Simulation summary

Within PBEsol, MgScIrNi [F-43m] is found to have a mean atomic volume of 15.0 Å³/atom.
Within HSE06, TiNbZn2 [P4/mmm] (+2% uniaxial strain along [100]) is found to have a mean atomic volume of 15.7 Å³/atom.
Within PBEsol, InBSb2 [P-4m2] is found to have a mean atomic volume of 25.3 Å³/atom.
LiYCl4 [C2/m] was studied in HSE06+D3, where its mean atomic volume equals 25.8 Å³/atom.